Calculated properties

Co2Rh in Fd-3m, Rh_Co^×, 24-atom cell
functional: optPBE-vdW
density of states within about 0.4 eV of the Fermi level: 1.273 states/eV per atom
spin polarisation near the Fermi level: -54.95 %
net spin moment of the cell: 35.69 μB
largest spin moment on one atom: 1.835 μB

AgScBaS2Se in Cmcm
functional: DFT (PBEsol)
remark: without LO-TO splitting
highest zone-center phonon frequency: 302 cm⁻¹

Ba3As2S8 in P-3m1
functional: MS1
calculated band gap: 1.82 eV

Rh2YB2C(100) surface in I4/mmm, 9.4 Å film
functional: HSEsol
remark: doubtful: it includes the strain energy of another functional's geometry
surface energy: 2.18 J/m²

Ba2SiTe4 in Ama2
functional: DFT-LDA
remark: doubtful: it includes the strain energy of another functional's geometry
formation energy: -1.02 eV per atom

CuPN2 in I-42d, Sn substituting for P, 1 in 10
functional: r2SCAN meta-GGA
net spin moment of the cell: 1 μB
largest spin moment on one atom: 0.107 μB

Zr2Al2TeSe in P4mm
functional: BLYP
calculated band gap: 0.00 eV

Ni2NbSi2 in I4/mmm, Nb_Si^×, 25-atom cell, from the pure elements
functional: r²SCAN+rVV10
formation energy: 3.81 eV

Pd2Pt3Ba8 in C2/m, Pd_Pt^× (site 2 of 2), 26-atom cell
functional: r2SCAN meta-GGA
density of states within about 0.4 eV of the Fermi level: 0.517 states/eV per atom

Ir(0001) surface in P6_3/mmc, 4.4 Å film
functional: r2SCAN meta-GGA
mean distance to the nearest neighbour: 2.641 Å
distance between the film's outermost nuclei: 2.123 Å
shortest distance between two atoms: 2.641 Å

Cu6CaO8 in Fm-3m, V_O^×, 30-atom cell
functional: r²SCAN+D4
density of states within about 0.4 eV of the Fermi level: 0.450 states/eV per atom

Ti4P3 in I-43d, Ti_i^×, 28-atom cell
functional: v2-sregTM
density of states within about 0.4 eV of the Fermi level: 0.655 states/eV per atom

IrNbB3 in Cmcm
functional: r2SCAN meta-GGA
density of states within about 0.2 eV of the Fermi level: 0.251 states/eV per atom

GaPd2Mn in P4/mmm
functional: BEEF-vdW
density of states within about 0.4 eV of the Fermi level: 0.540 states/eV per atom
spin polarisation near the Fermi level: -58.93 %
largest spin moment on one atom: 3.823 μB

Al7Ti in Fm-3m, V_Ti^×, 32-atom cell
functional: DFT (PBEsol)
density of states within about 0.4 eV of the Fermi level: 0.511 states/eV per atom

WTa4C5 in I4/mmm
functional: r2SCAN meta-GGA
density of states within about 0.2 eV of the Fermi level: 0.351 states/eV per atom

NbPo2H in R3m, 2D sheet, 1 layer
functional: rVV10
cleavage energy: 0.47 J/m²

ZrScP2 in R-3m, V_Sc^×, 52-atom cell, from the pure elements
functional: optB88-vdW
remark: doubtful: it includes the strain energy of another functional's geometry
formation energy: 3.99 eV

ZnCd3SSe3 in Amm2, Sb_Zn, 1 in 4
functional: BEEF-vdW
remark: doubtful: it includes the strain energy of another functional's geometry
substitution energy: 2.46 eV

Al2Mo3Ti3 in R32, Pb_Mo, 1 in 12
functional: r2SCAN meta-GGA
substitution energy: 0.83 eV

In2AgNb in P4/mmm, V_In^×, 32-atom cell, from the pure elements
functional: HSE06 hybrid DFT
remark: doubtful: it includes the strain energy of another functional's geometry
formation energy: 1.79 eV

Ga(110) surface in Cmcm, 15.7 Å film
functional: DFT-LDA
remark: doubtful: it includes the strain energy of another functional's geometry
surface energy: 0.62 J/m²
measured: Ga (Cmce): mean surface energy = 0.77 J/m² (293 K)

W2Ti(001) surface in I4/mmm, 14.2 Å film
functional: EAM (force field)
surface energy: 3.38 J/m²

BaInAgSSe2 in Cmcm
functional: rSCAN
remark: doubtful: it includes the strain energy of another functional's geometry
formation energy: -1.09 eV per atom